DFT results

| Formula | Symmetry | Functional | Remark | Result |
|---|---|---|---|---|
| BaSrMgAsP | Cmc21 | r²SCAN+rVV10 and r²SCAN | signs depend on the cell's orientation | piezoelectric stress coefficient (e15) 0.03 C/m²; piezoelectric stress coefficient (e24) 0.32 C/m²; piezoelectric stress coefficient (e31) -0.09 C/m²; piezoelectric stress coefficient (e32) 0.45 C/m²; piezoelectric stress coefficient (e33) -0.48 C/m² |
| Y5La3O12 | P1 | DFT-r2SCAN | signs depend on the cell's orientation | piezoelectric stress coefficient (e31) 0.04 C/m²; piezoelectric stress coefficient (e32) 0.02 C/m²; piezoelectric stress coefficient (e33) 0.07 C/m²; piezoelectric stress coefficient (e34) 0.08 C/m²; piezoelectric stress coefficient (e35) 0.05 C/m²; piezoelectric stress coefficient (e36) 0.02 C/m² |
| Ga3AsS3 | Cm | DFT-r2SCAN | signs depend on the cell's orientation | piezoelectric stress coefficient (e31) 0.02 C/m²; piezoelectric stress coefficient (e32) 0.15 C/m²; piezoelectric stress coefficient (e33) -0.03 C/m²; piezoelectric stress coefficient (e35) -0.02 C/m² |
| Cu2BeSiSe4 | I-42m | DFT-r2SCAN | signs depend on the cell's orientation | piezoelectric stress coefficient (e14) -0.16 C/m²; piezoelectric stress coefficient (e36) -0.04 C/m² |
| SnAg2BaTe3S | P1 | r²SCAN+rVV10 and r²SCAN | signs depend on the cell's orientation | piezoelectric stress coefficient (e21) 0.14 C/m²; piezoelectric stress coefficient (e22) -0.09 C/m²; piezoelectric stress coefficient (e23) 0.15 C/m²; piezoelectric stress coefficient (e24) 0.02 C/m²; piezoelectric stress coefficient (e25) 0.08 C/m²; piezoelectric stress coefficient (e26) 0.08 C/m² |
| TiGeTe4 | Cmc2_1 | r²SCAN+rVV10 and r²SCAN | signs depend on the cell's orientation | piezoelectric stress coefficient (e15) 0.20 C/m²; piezoelectric stress coefficient (e24) 0.27 C/m²; piezoelectric stress coefficient (e31) -0.04 C/m²; piezoelectric stress coefficient (e32) 0.24 C/m²; piezoelectric stress coefficient (e33) 0.17 C/m² |
| Cd2Mg2Te3Se | C2 | r²SCAN+rVV10 and r²SCAN | signs depend on the cell's orientation | piezoelectric stress coefficient (e14) 0.07 C/m²; piezoelectric stress coefficient (e16) -0.11 C/m²; piezoelectric stress coefficient (e21) -0.14 C/m²; piezoelectric stress coefficient (e22) -0.01 C/m²; piezoelectric stress coefficient (e23) 0.09 C/m²; piezoelectric stress coefficient (e25) 0.09 C/m² |
| ZnTeO4 | Pnc2 | DFT-r2SCAN | signs depend on the cell's orientation | piezoelectric stress coefficient (e15) 0.21 C/m²; piezoelectric stress coefficient (e24) -0.06 C/m²; piezoelectric stress coefficient (e31) -0.05 C/m²; piezoelectric stress coefficient (e32) 0.29 C/m²; piezoelectric stress coefficient (e33) 0.52 C/m² |